Computed values

| Formula | Case | Functional | Remark | Equilibrium trap charge state with E_F at E_v of a-InGaZn4O7 [e] | Stable defect charge for the Fermi level at the bottom of the conduction band of amorphous InGaZn4O7 [e] |
|---|---|---|---|---|---|
| Zn_Hf defect near the interface between amorphous HfO2 and the amorphous InGaZn4O7 beneath it | 7-coordinated site (all O) in amorphous HfO2, 1.7 Å away from interface 1 | HISS | one site in one model; shallow levels aren't counted; includes a wider rearrangement of the stack | -1 | -2 |
| N_O defect near the interface between amorphous Al2O3 and the amorphous InGaZn4O7 beneath it | interface 1, depth 0.3 Å into a-Al2O3, CN(Al) = 1, CN(Ga) = 1, CN(Zn) = 2 | HSE | one site in one model; shallow levels aren't counted; includes a wider rearrangement of the stack; a more oxidized form may be more stable; a charge that is stable in HSE06 wasn't tried in r2SCAN | 5 | -1 |